{"formula": "a (001) superlattice of perovskite SrTiO3 and SrZrO3", "case": "3 and 1 cation planes in turn, stress-free, space group Pc", "xc": "r2SCAN+rVV10", "remark": "not checked against measurements; its symmetry isn't settled", "effective number of nearest neighbors around Ti": 5.7, "max. Ti displacement from ideal site [Å]": 0.15, "mean zirconium–ligand distance [Å]": 2.069, "minimum bond length around Zr [Å]": 2.046, "effective number of nearest neighbors around Zr": 6, "max. Zr displacement from ideal site [Å]": 0.03}